Computed values

compound & space group & theory & remark & magnetic moment per atom [Bohr magnetons per atom] \\
\hline
zincblende zinc monoselenide & - & HSE06 & - & 0.00 \\
Nd2NiGaO6 & P-1 & r2SCAN+U & 4f moments left out & 0.10 \\
CuGa$_{2}$Se$_{4}$ & P-42m & r²SCAN & - & 0.00 \\
Na2Si(BO3)2 & R-3 & r2SCAN+rVV10 & - & 0.00 \\